Computed values

compound  space group  case  method  remark  result
KLi2LuSb2  P-3m1  Mg substituting for Li, 1 in 18  rMS-RPBEl  doubtful: it includes the strain energy of another functional's geometry  ΔE_sub 1.07 eV
S4Se3Zn7  R3  Br_{Se} center, 1 in every 6 substituted  PBEsol+D3(BJ)  -  calculated max. energy gap near EF 1.527 eV; calculated gap between the highest occupied and lowest unoccupied levels 0.000 eV
MnCo2Al4  R-3m  Fe substituting for Mn, 1 in 6  BEEF-vdW  doubtful: it includes the strain energy of another functional's geometry  ΔE_sub 0.32 eV
Ir4Sn4Sr3  I-42m  neutral V_{Sr} center, 33-atom supercell  r²SCAN+SOC  -  density of states within about 0.4 eV of the Fermi energy 0.495 states/eV per atom